{"formula": "CuInSb", "sg": "F-43m", "xc": "GGA-PBEsol", "remark": "doubtful: two programs disagree under PBEsol", "electron-phonon coupling parameter": 0.487}
{"formula": "AcAlK2Se4", "sg": "P2/m", "xc": "r²SCAN", "computed band gap Eg [eV]": 1.19}
{"formula": "Al2As2InN", "sg": "Cm", "xc": "MS-B86bl", "D(E) averaged from about 0.2 eV below to about 0.2 eV above EF [states/eV per atom]": 0.059}
{"formula": "I5K2P", "sg": "I4mm", "xc": "LDA", "formation energy per atom [eV per atom]": -1.04}